formula	symmetry	system	functional	remark	phonon heat conductivity at a temperature of 200 K [W/(m·K)]	phonon heat conductivity at a temperature of 400 K [W/(m·K)]	phonon heat conductivity at a temperature of 600 K [W/(m·K)]
4H-SiC	P63mc, #186	As at an interstitial site (As_{i}), 4H polytype, +5 charge state, defect concentration 1×10²⁰ cm⁻³, free-carrier scattering neglected, directionally averaged	HSE06 (partly with r²SCAN force constants) + T-matrix and Boltzmann transport	the same calculation in r2SCAN missed its lab check on dopants that give free carriers; the defect's scattering is probably a little low; from a small supercell, whose images affect the defect strongly	292	129	89.1